Task: estimate the r2SCAN+rVV10 result for GaBr2 (C2/m).
Answer: lattice constant a 9.758 Å, lattice constant c 5.240 Å, density 4.051 g/cm³, mean distance to the nearest neighbour 2.367 Å, β of the conventional cell 102.2 ° and shortest distance from Br to its first shell of neighbours 2.310 Å
Experiment gives GaBr2 (phase not stated) a density of 3.471 g/cm³.

Q: What does r²SCAN give for CdCu4S5 (I-4) (keeping the MnCu4S5 lattice)?
A: The mean distance to the nearest neighbour is 2.230 Å and the mean distance from the Cd site to its 4 nearest neighbours is 2.493 Å.